Task: estimate the a photodiode's simulation (drift-diffusion, with HSE06's gap and AMSET on r²SCAN's bands) result for AlN (space group Pbam).
Answer: photodiode quantum efficiency (QE) at 193 nm 100 %